With r2SCAN, we obtain for Rb3AcB2O6 in P-3m1 an energy above hull of 0.0 meV/atom, a cohesive energy of 5.54 eV/atom, a density of 4.68 g/cm³ and a formation energy with spin-orbit coupling of -2.611 eV/atom.

Calculations on PtCuLa2O6 in P2_1/c with r2SCAN (remark: elastically unstable) yield a density of 8.33 g/cm³.